Calculated properties

When tantalum hopping between interstitial positions in titanium diboride (TiB₂) (No. 191) is calculated with PBEsol on r²SCAN geometries (remark: not checked against measurements; may not be converged with the cell's size), the dissolution energy of Ta at the rate-limiting saddle point (reference: bulk tantalum) is 15.07 eV.

When the gas-phase ligand-exchange reaction SiHCl₃ + Ga(CH₃)₃ → SiCl₃CH₃ + GaH(CH₃)₂ is calculated with transition-state theory with Eckart tunneling on ωB97M-V//ωB97X-D3(BJ) (remark: not checked against measurements), the log10 k at 100 °C (high-pressure limit, k in cm³ molecule⁻¹ s⁻¹) is -29.3, the log10 k at 200 °C (high-pressure limit, k in cm³ molecule⁻¹ s⁻¹) is -26.4, the log10 k at 300 °C (high-pressure limit, k in cm³ molecule⁻¹ s⁻¹) is -24.4 and the log10 k at 400 °C (high-pressure limit, k in cm³ molecule⁻¹ s⁻¹) is -23.0.

When a bromine-on-carbon substitution (Br_C) in 3C-silicon carbide (No. 216) (charge +1, no free-carrier scattering) is calculated with PBEsol (partly with r²SCAN force constants) + T-matrix and Boltzmann transport (remark: the same calculation in r2SCAN missed its lab check on dopants that give free carriers; the defect's scattering is probably a little low; may not be converged in the phonon mesh; rough, as it's largely extrapolated to long waves; from a small supercell, whose images affect the defect strongly), the phononic thermal conductivity at room temperature with 1 × 10²¹ defects per cubic centimetre is 68.2 W m⁻¹ K⁻¹.

When an anatase TiO₂ supercell of 16 formula units with 1 Ti replaced by Y and 1 Li added interstitially (lowest arrangement found, stress-free) is calculated with HSE06 on r²SCAN+rVV10 geometries (remark: the same calculation in r2SCAN+rVV10 missed its lab check; the rutile cell can't hold a distortion that may lower it; these methods wrongly put other TiO2 phases below rutile), the energy difference ΔE relative to the rutile structure is -103.6 meV per formula unit.

We ran ωB97M-V/SMD//B3LYP-D4 on the aqueous cleavage of the Ge-O bond of Ge(OH)-OGeOH (a cluster model of GeO) by H2O2 (keeping its O-O bond) (3 further explicit waters, etchant at 1 mol/L, associative path) (remark: this method missed its lab check) and found that its free energy of activation ΔG_act (25 °C, max. rise from reactants or any prior minimum, even off-path) is 36.7 kJ mol⁻¹, its log10(k_Eyring/s⁻¹) per bond at 25 °C with 1 mol/L etchant is 6.4 and its Eyring log(k_2/M⁻¹ s⁻¹) per bond at 25 °C and infinite dilution is 6.8.

We ran DD-PBE0 on HSE06 geometries on a complex of a tungsten-on-hafnium substitution and a scandium-on-hafnium substitution (W_Hf–Sc_Hf) in m-hafnium oxide (charge -1, spin 1, about C1 symmetry) and found that its N↑ − N↓ summed over all Hf atoms is 0.06 electrons, its N↑ − N↓ summed over all O atoms is 0.43 electrons, its N↑ − N↓ summed over all Sc atoms is 0.00 electrons and its N↑ − N↓ summed over all W atoms is 1.50 electrons.

We ran r2SCAN meta-GGA on a Ga atom (bonded to 4 O; 3.24 Å from the defect) at an O vacancy holding one H (charge +1; as H on metal; the missing O was bonded to 3 Ga; nearest metals Ga at 1.9 Å, Ga at 2.2 Å, Ga at 2.2 Å, Ga at 3.2 Å and Ga at 3.4 Å) in amorphous-phase Ga₂O₃ (remark: such values missed their lab check; a learned potential made the glass; the sign means little, as η is near 1) and found that its nuclear quadrupole coupling constant C_Q of ⁷¹Ga is -3.8 MHz and its EFG tensor asymmetry is 0.97.

When the reaction Ni(CH2CHCH2)(Cp)* → Ni(CH2CHCH)(Cp)* + H* on Al/Ni-terminated NiAl(110) precovered with 5.3 CH3 per nm² (0.94 nm² cell) is calculated with r²SCAN+rVV10//rev-vdW-DF2 (remark: the same calculation in rev-vdW-DF2 missed its lab check on clean surfaces' barriers), the barrier height from the adsorbed reactant to the transition state is 1.13 eV, the E_TS − E(gas-phase reactant) is 0.41 eV and the change in apparent activation energy relative to the clean surface, both measured from the gas phase is 0.19 eV.

We ran ωB97M-V/C-PCM//B3LYP-D4 on the aqueous cleavage of the Y-O bond of Y(OH)F(H2O)-OY(OH)2(H2O) (a cluster model of Y2O3) by acid hydrolysis with H3O⁺ (3 further explicit waters, etchant at 1 mol/L, hydrolysis) (remark: this method missed its lab check; the metal has fewer neighbors than in many solids, so may react far more easily than its film; the metal may hold too few waters; ωB97M-V's barriers on metals are below measured ones; forms with a further bridge, which can be much lower, were left out) and found that its activation free energy at 25 °C (largest rise from the reactants or any earlier minimum) is 65.4 kJ mol⁻¹ and its log10(k_Eyring/s⁻¹) per bond at 25 °C with 1 mol/L etchant is 1.3.

When the reaction Rh(hfac)(CO)2* → Rh(CF3C(O)CC(CF3)O)(CO)2* + H* on Rh(100) (hfac: hexafluoroacetylacetonate) is calculated with harmonic transition-state theory on RPBE//rev-vdW-DF2, the log10 of the forward rate coefficient in s⁻¹ at 200 °C is 1.8, the log10 of the forward rate coefficient in s⁻¹ at 300 °C is 3.9, the log10 of the forward rate coefficient in s⁻¹ at 400 °C is 5.3, the log10 k_b (s⁻¹ per site, unit coverages) at 300 °C is 4.1 and the log₁₀ of the surface reaction probability per collision from the gas phase at 300 °C is -3.5.

We ran PBEsol ΔSCF on r²SCAN+rVV10 geometries on a C atom (in C2H6N; bonded to 3 H and N; C-N 1.42 Å) of the adsorbed product of the step Hf(NMe2)4 → Hf(NMe2)3* + NMe2* on bare wurtzite ZnO(10-10) (coverage 0.75 per nm²) (remark: not checked against measurements; the product may have lower forms) and found that its C 1s CLS referenced to C bonded to 3 H and N in free Hf(NMe2)4, average of 8 like atoms is -0.58 eV.

When a surface Ti atom (bonded to 5 O, and to O of the adsorbate; 1.5 Å below the adsorbate-free surface's top heavy atom) beside the adsorbed product of the step O-Ti(OtBu)3* + H2O → O-Ti(OH)(OtBu)2* + tBuOH (earlier: Ti(OtBu)4 binds at O-H and loses OtBu as tBuOH) on hydroxylated anatase TiO₂ (001) facet with 4.7 singly coordinated OH groups per nm² (coverage 0.78 per nm²) is calculated with r²SCAN on r²SCAN+rVV10 geometries (remark: the real surface's full reconstruction is left out; the product may have lower forms), the net Bader charge of the titanium atom in the ground state is 2.32 e and the Bader charge of Ti with the core hole (hole charge included) is 2.11 e.

When a complex of a magnesium-on-gallium substitution and a lithium-on-gallium substitution (Mg_Ga–Li_Ga) in gallium nitride (GaN) (charge -1, spin 1, about Cs symmetry, nucleus: N with 3 Ga at 1.96 Å and 1 Li at 2.27 Å, 3.55 Å from the atom with the most spin) is calculated with r²SCAN on HSE06 geometries (remark: in a test radical the isotropic part was over 25% off the all-electron value), the isotropic part of the nitrogen-14 hyperfine tensor is 22.5 MHz and the ¹⁴N anisotropic hyperfine constant b (A∥ = a + 2b) is 15.8 MHz.

We ran rev-vdW-DF2 on the reaction Ti(CH3)2Cp2* → Ti(CH3)Cp2* + CH3* on Si/Ti-terminated C54-TiSi2(131) (axes a < b < c) (remark: the barrier may be too low, as DFT didn't follow the whole path) and found that its Ti–C distance in the transition state, breaking bond is 3.60 Å, its absolute value of the transition-state imaginary frequency, frozen slab is 52 cm-1, its Q_ads^TS (Bader, net) is -0.44 e and its ZPVE correction to the forward barrier height is -0.07 eV.

We ran rev-vdW-DF2 on the reaction Ni(dmap)2* + H* → Ni(dmap)* + Hdmap* on Ni/Si-terminated NiSi(111) (Hdmap: 1-dimethylamino-2-propanol, dmap: 1-dimethylamino-2-propoxide) (remark: this method puts whole depositions too far uphill) and found that its reaction energy with each species adsorbed separately is 0.25 eV.

When the ligand transfer F* + Al(C2H5)3 → C2H5* + AlF(C2H5)2, which hands C2H5 to a top Li atom (originally bonded to 5 F) on LiF(100) surface (1.18 nm² cell) is calculated with r²SCAN+rVV10, the ZPE correction to the adsorption energy before reaction is 0.01 eV and the ΔZPE of reaction (separated reactants → separated products) is -0.02 eV.

When an O atom (bonded to 3 In; to 4 In without the defect; 3.40 Å from the defect) at interstitial H (charge -1; as a hydroxyl; nearest metals In at 2.5 Å, In at 2.5 Å, In at 2.6 Å, In at 2.9 Å and In at 2.9 Å) in amorphous In-Zn mixed oxide with a molar In-to-Zn ratio of 5:1 is calculated with LAK on r²SCAN geometries (remark: such values missed their lab check; a learned potential made the glass; the structure isn't a minimum in HSE06; it may ionize in a larger cell; metals trap two of the electrons, and in HSE06 such forms are almost never as stable as charge +1; includes a lasting rearrangement of the glass), the C_Q (e²qQ/h) of ¹⁷O is 3.89 MHz.

When a wurtzite Al₀.₆₇Sc₀.₃₃N(0001) capacitor with short-circuited Al(111) electrodes (8 cation planes thick, ordered alloy with zigzag chains of the rarer cation, fcc Al strained to fit the film, abrupt single-domain model, polarized from bottom to top, with one N vacancy in the layer of cation plane 2 from the bottom, one per 55 Å², neutral cell) is calculated with LDA on r²SCAN+rVV10 geometries (remark: not checked against measurements; an electrode reconstructed), the energy of vacancy formation (uncorrected, N₂ reservoir at 0 K) is 4.49 eV.

When initially bare tetragonal SrTiO3(001), SrO-ended, after replacing 0.8 O per nm² by 2 Br each (1.21 nm² cell) is calculated with r²SCAN+rVV10, the q_Br from Bader charge analysis, averaged over added Br with 4 Sr in the first coordination shell is -0.82 e and the d(Br-Sr), mean for added Br bonded to 4 Sr is 3.213 Å.

When the recoil ejection of SiF from the surface of amorphous Si₃N₄ bearing NH₂ and NH, reconstructed and then loaded with 0.9 HF per square nanometre (kick along the outward normal to the group SiF as a whole, which has 3 Si-N bonds to the surface and whose Si lies 2.60 Å below the highest atom, 1.16 nm² cell at 0 K) is calculated with r²SCAN molecular dynamics (remark: not checked against measurements; a learned potential made the glass), the outward kinetic energy left to the fragment of 1 Si, 1 F, 2 N and 2 H once it has escaped (estimated after a recoil of 17.08 eV) is 0.40 eV and the outward kinetic energy left to the fragment of 1 Si, 1 F, 2 N and 2 H once it has escaped (estimated after a recoil of 18.02 eV) is 1.43 eV.

When a complex of a gallium-on-zirconium substitution and an aluminum-on-zirconium substitution (Ga_Zr–Al_Zr) in baddeleyite (zirconia) (charge -1, spin 1/2, about C1 symmetry, nucleus: Zr with 7 O at 2.03 to 2.29 Å, 2.23 Å from the atom with the most spin) is calculated with HSE06 hybrid DFT (remark: this charge is never the stable one; the isotropic part is numerically unsure by about 3 MHz; the isotropic part lacks core polarization), the ⁹¹Zr isotropic hyperfine coupling constant is 7.63 MHz.

When the recoil ejection of SO from the surface of monolayer of MoS2, then modified (S replaced by 2 O: 2.9 per nm²) (kick along the outward normal to the group SO as a whole, which has 2 S-O bonds to the surface and whose S lies 0.87 Å below the highest atom, 1.40 nm² cell at 0 K, one trajectory after a recoil of 2.449 eV, the departing fragment being the kicked atoms with any ligands that hung on them, less any that have broken away) is calculated with r²SCAN molecular dynamics (remark: may be off, as the trajectory didn't conserve energy well), the restoring (binding) force on the ejecting fragment at 19.81 fs is 1.98 eV/Å, the restoring (binding) force on the ejecting fragment at 40.81 fs is 1.15 eV/Å, the restoring (binding) force on the ejecting fragment at 67.81 fs is 0.01 eV/Å, the restoring (binding) force on the ejecting fragment at 103.81 fs is -0.02 eV/Å, the restoring (binding) force on the ejecting fragment at 163.81 fs is -0.27 eV/Å and the restoring (binding) force on the ejecting fragment at 394.8 fs is 0.67 eV/Å.

We ran r²SCAN+rVV10 on a bilayer of α-In2Se3-type Al2Se3 (fourfold side down) on α-In2Se3-type Al2Se3 (fourfold side up) in AcBbA AbBcA stacking (sites lettered from the bottom, anions in capitals) (remark: not checked against measurements) and found that its stacking energy relative to AcBbA BcCaB is 64.53 meV per unit cell and its vertical distance between the nearest atomic planes of adjacent layers is 3.986 Å.

We ran B2GP-PLYP-D3(BJ)//ωB97X-D3(BJ) on the gas-phase dissociative electron attachment e⁻ + PMe2(OiPr) → PMe2 + OiPr⁻ (remark: not checked against measurements) and found that its 0 K thermochemical threshold energy is 1.88 eV.